[r2SCAN] Mn-Co-Ni compound Mn2CoNi9 [P4/mmm], vanadium incorporated on the Mn sublattice, substituted fraction x = 1/8 (remark: doubtful): density of states N(E) averaged over approximately EF ± 0.4 eV = 0.770 states/eV per atom, degree of spin polarisation around EF = -50.40 %, net spin magnetization integrated over the cell = 56.93 μ_B, maximum spin magnetic moment on a single atom = 3.697 μ_B